At the HSE06-D3(BJ)//r²SCAN+rVV10 level, the reaction Si-H* + MoO2(acac)2 → Si-(MoO2(acac)2·H)* (MoO2(acac)2 = bis(acetylacetonato)dioxomolybdenum) on Si(100)-(2×1), with one H on each dimer atom (2.36 nm² cell) (remark: not checked against measurements; the path was followed in a higher electronic state) shows a reaction energy from the separated reactants to the adsorbed products of -2.10 eV.